Computed values

N12 predicts that the (100) surface of PtNi2 in C2/m (7.7 Å film) (remark: doubtful: it includes the strain energy of another functional's geometry) has a surface energy per unit area of 2.3 J/m^2.

DFT-PBEsol gives the (11$\bar{2}$0) facet of Au2 Pt1 in P$\bar{3}$m1, No. 164 (4.3 Å slab) a surface energy per unit area of 1.7 J/m^2.